compound & symmetry & system & functional & volume [Å³/atom] \\
\hline
ScLuAl2O6 & No. 121 & - & LDA & 9.2 \\
NbW3Se8 & Imm2 & at 4 GPa & GFN1-xTB (tight binding) & 17.4 \\
Ag3FeP2O8 & C2/m & - & PBE+U & 12.6 \\
TaNb2N3 & No. 38 & -2% uniaxial strain along [100] & MACE-MPA-0 (machine-learned potential) & 10.8 \\